## HfCrP in Pnma, (001) surface, 14.9 Å film
vdW-DF-cx results
work function φ: 3.7 eV